r²SCAN predicts that bismuth platinate (Bi₂Pt₂O₇) (Fd-3m) has a crystal density of 10.79 g/cc, an energy relative to competing phases of 11 meV atom⁻¹ and an E_coh of 4.23 eV/atom. r²SCAN gives YAuZn₄ (P-6m2) a crystal density of 8.77 g/cc, an energy relative to competing phases of 17 meV atom⁻¹, an E_coh of 2.67 eV/atom and a density of states at the Fermi energy of 0.33 per eV per atom. r²SCAN predicts that CuSc₃O₅ (P2₁/m) has a cell volume per atom of 12.1 Å³/atom. r²SCAN gives YV₄O₈ (P2₁/c) a cell volume per atom of 10.8 Å³/atom. r2SCAN+U gives Lu2NiO4 (P-1) a crystal density of 8.87 g/cc. r²SCAN gives Zn2MoO5 (C2/m) a cell volume per atom of 13.8 Å³/atom. r²SCAN gives Mg₄HfTa₃O₁₀ (P-1) (no spin) a crystal density of 7.81 g/cc and an E_coh of 6.50 eV/atom. r²SCAN gives LiBeAs (P4/nmm) an energy difference (half-Heusler minus reference structure) of 66 meV atom⁻¹.